Crystal & Case & Theory & Remark & Result \\
\hline
monoclinic gallium oxide & sulfur–zinc defect pair ($\mathrm{S_{O}}$–$\mathrm{Zn_{Ga}}$), charge 0, spin 1/2, on the Ga site with 4 O at a mean 1.84 Å and the O site with 3 Ga at a mean 1.91 Å, about Cs symmetry, nucleus: Ga with 5 O at 1.94 to 2.12 Å and 1 S at 2.32 Å, 2.32 Å from the atom with the most spin, mean of 2 alike & DD-PBE0 on HSE06 geometries & this charge is never the stable one; the isotropic part lacks core polarization & isotropic ⁶⁹Ga hyperfine coupling a -50.3 MHz; axial ⁶⁹Ga hyperfine coupling b (A∥ = a + 2b) -0.72 MHz \\
amorphous Ga-Zn oxide (Ga:Zn = 1:5) & O atom (bonded to 3 Ga; 2.44 Å from the defect) at an O vacancy holding one H (charge -1; as H on metal; the missing O was bonded to 1 Ga and 3 Zn; nearest metals Ga at 1.6 Å, Zn at 1.8 Å, Zn at 2.1 Å, Zn at 2.7 Å and Ga at 3.2 Å) & r²SCAN & such values missed their lab check; a learned potential made the glass; metals trap two of the electrons, and in HSE06 such forms are almost never as stable as charge +1 & quadrupole coupling C_Q of ¹⁷O 5.44 MHz; field-gradient asymmetry η 0.58 \\